The point defect Te_Se (site 1 of 3) in Nb2W2S5Se3 in Pm, monoclinic (substitution level 1/6) was studied in TM, where its average DOS within approximately ±0.4 eV of the Fermi level equals 0.520 states/eV per atom.
Within OFR2, the point defect Va_C[0] (site 2 of 2) in Hf4Nb2Al3C3 in C2/c, monoclinic (24-atom supercell) is found to have an average DOS within approximately ±0.4 eV of the Fermi level of 0.500 states/eV per atom.
The point defect Va_Pd[0] (site 3 of 5) in CrPd14Ga in P4/mmm, tetragonal (32-atom supercell) was studied in PBEsol, where its average DOS within approximately ±0.4 eV of the Fermi level equals 1.270 states/eV per atom, its spin polarization around the Fermi energy equals 16.84 % and its largest single-site spin moment (m_max) equals 2.851 μ_B.
Within vdW-DF-cx, Pt6Cu8SnPb in P-1 is found to have an average DOS within approximately ±0.4 eV of the Fermi level of 0.344 states/eV per atom.
Ta substituting for Pt (site 1 of 2) in VPt3S8 in P-3m1 (1 in 9) was studied in rVV10, where its average DOS within approximately ±0.4 eV of the Fermi level equals 0.465 states/eV per atom, its spin polarization around the Fermi energy equals 45.28 %, its net magnetic moment of the simulation cell (spin only) equals 3.768 μ_B and its largest single-site spin moment (m_max) equals 1.229 μ_B.
Within r²SCAN, TaNb12Sb3 in Pmmm (remark: doubtful: the average over energy may be far from the value at the Fermi level itself, and can even change the other way) is found to have an average DOS within approximately ±0.4 eV of the Fermi level of 0.711 states/eV per atom.
Within r²SCAN, the point defect Zn_Si in Co3Si in I4/mcm, tetragonal (substitution level 1/8) (remark: doubtful) is found to have an average DOS within approximately ±0.4 eV of the Fermi level of 0.800 states/eV per atom, a spin polarization around the Fermi energy of -48.77 %, a net magnetic moment of the simulation cell (spin only) of 36.42 μ_B and a largest single-site spin moment (m_max) of 1.636 μ_B.
Within LDA, Mn substituting for Nb in beta-Nb2C in P-31m (1 in 18) is found to have an average DOS within approximately ±0.4 eV of the Fermi level of 0.510 states/eV per atom, a spin polarization around the Fermi energy of 0.93 %, a net magnetic moment of the simulation cell (spin only) of 0.780 μ_B and a largest single-site spin moment (m_max) of 1.077 μ_B.
Sr2Ag3Zn in Fmmm, orthorhombic was studied in SOGGA, where its average DOS within approximately ±0.4 eV of the Fermi level equals 0.511 states/eV per atom.
La2Pt3AgGe4 in P-4m2 was studied in PBEsol, where its average DOS within approximately ±0.4 eV of the Fermi level equals 0.469 states/eV per atom.
Cu2CdSiSe4 in Aem2, orthorhombic was studied in PBEsol, where its average DOS within approximately ±0.4 eV of the Fermi level equals 0.259 states/eV per atom.
The point defect Ni_Cr (site 2 of 3) in Cr5B6 in Cmmm, orthorhombic (substitution level 1/20) was studied in LDA, where its average DOS within approximately ±0.4 eV of the Fermi level equals 0.648 states/eV per atom.
The point defect Au_Pt (site 1 of 3) in Yb3Pt4 in R-3, rhombohedral (substitution level 1/16) was studied in PBEsol, where its average DOS within approximately ±0.4 eV of the Fermi level equals 6.587 states/eV per atom.
Within rVV10, TaPtS2Se2 in P3m1, trigonal is found to have an average DOS within approximately ±0.4 eV of the Fermi level of 0.337 states/eV per atom.
Ni5Pt3Si4 in I-42m was studied in PBEsol, where its average DOS within approximately ±0.4 eV of the Fermi level equals 0.428 states/eV per atom, its Voigt–Reuss–Hill shear modulus equals 49.35 GPa, its Young's modulus (Voigt–Reuss–Hill average) equals 136.9 GPa, its max. Γ phonon freq. (computed cell) equals 426.9 1/cm, its Pt2Si–Ni2Si mixing energy (I4/mmm endmembers as reference) equals -22.85 meV/atom and its Poisson's ratio from the Hill-averaged bulk and shear moduli equals 0.387.
Mn3Al9Ga in Cm, monoclinic (close dopant pair) was studied in HSE06, where its average DOS within approximately ±0.4 eV of the Fermi level equals 0.317 states/eV per atom, its spin polarization around the Fermi energy equals -11.55 %, its net magnetic moment of the simulation cell (spin only) equals 14.64 μ_B and its largest single-site spin moment (m_max) equals 3.170 μ_B.